First-principles data

Formula & Space group & System & Functional & Typical Zn–Zn NN distance [Å] & Typical separation of Zn from its nearest Ir neighbour [Å] & Typical Ir–Ir NN distance [Å] \\
\hline
iridium (Ir) & Fm$\bar{3}$m & random substitution of iridium by zinc, defect-to-lattice-site ratio 2.9:100 & DFT (PBEsol) & 4.48 & 2.70 & 2.70 \\